DFT results

We ran rVV10 on Ta4Se3S5 in Cm and found that its bulk modulus is 45 GPa.